compound & space group & functional & remark & alloy formation enthalpy from the Fm$\bar{3}$m parent compounds RbI and RbF [meV/atom] \\
\hline
Rb$_{4}$I$_{3}$F & Pm$\bar{3}$m & PET-OMAD-S (machine-learned potential) & doubtful: the cell and its end members may not have kept one structure & 137.9 \\